With HSE06, we obtain for Y on Hf's site next to interstitial H in HfO2 [Pca21] (charge -1, spin 1/2, about C1 symmetry, nucleus: Hf with 7 O at 2.01 to 2.27 Å and 1 H at 2.18 Å, 2.18 Å from the atom with the most spin) (remark: this charge is never the stable one; the electron may be partly the host's own) a local spin population from Voronoi analysis of 0.062 electrons, a PAW-sphere s spin population of the atom of 0.001 electrons, an atomic p spin population ρ_p (PAW sphere) of 0.004 electrons and a N_d↑ − N_d↓ in the atom's PAW sphere of 0.065 electrons. Calculations on Ni_Sn in rutile SnO2 (charge -2, spin 1, about D2h symmetry, nucleus: Ni with 6 O at 2.08 to 2.09 Å, part of the defect and with the most spin) with PBEsol on HSE06 geometries (remark: not a gapped ground state in this method) yield a local spin population from Voronoi analysis of 1.688 electrons. Calculations on the Bi_Si–Va_Si center in Si (charge 0, spin 1/2, about Cs symmetry, nucleus: Si with 3 Si at 2.34 to 2.35 Å, 3.85 Å from the atom with the most spin) with r2SCAN on HSE06 geometries (remark: the ground state is unsure; may be spin-contaminated) yield a local spin population from Voronoi analysis of -0.384 electrons. With r2SCAN on HSE06 geometries, we obtain for the Ga_Ge–S_Ge center in Ge (at the measured lattice, charge 0, spin 1/2, about C3v symmetry, nucleus: Ga with 3 Ge at 2.43 Å and 1 S at 2.52 Å, part of the defect, 4.03 Å from the atom with the most spin) (remark: the cell is far too small for this state; sensitive to the k-mesh) a local spin population from Voronoi analysis of 0.011 electrons. Calculations on the Al_Si–O_C center in 4H-SiC (4H polytype, charge 0, spin 1/2, on the hexagonal site of C and the quasi-cubic site of Si, about C1 symmetry, nucleus: Si with 4 C at 1.87 to 1.89 Å, 2.9 Å from the atom with the most spin, the 3rd highest in isotropic coupling's size of 3 such) with PBEsol on HSE06 geometries yield a local spin population from Voronoi analysis of 0.030 electrons. Calculations on S_C in diamond (C) (charge -1, spin 1/2, about C2v symmetry, nucleus: C with 4 C at 1.53 to 1.56 Å, 3.07 Å from the atom with the most spin, mean of 4 alike) with r2SCAN on HSE06 geometries (remark: probably depends on the cell's size) yield a local spin population from Voronoi analysis of 0.008 electrons. With HSE06, we obtain for Zn_La in hexagonal La2O3 [P-3m1] (charge -2, spin 1/2, about Cs symmetry, nucleus: La with 7 O at 2.38 to 2.82 Å, 3.73 Å from the atom with the most spin, mean of 3 alike) (remark: this charge is never the stable one) a local spin population from Voronoi analysis of 0.036 electrons, a PAW-sphere s spin population of the atom of 0.001 electrons, an atomic p spin population ρ_p (PAW sphere) of 0.002 electrons, a N_d↑ − N_d↓ in the atom's PAW sphere of 0.010 electrons and a f-orbital spin population in the atom's PAW sphere of 0.003 electrons. With PBEsol on HSE06 geometries, we obtain for the Sr_Zr–Ta_Zr center in monoclinic ZrO2 (charge -2, spin 1/2, about C1 symmetry, nucleus: Ta with 7 O at 1.95 to 2.27 Å, part of the defect and with the most spin) a local spin population from Voronoi analysis of 0.458 electrons.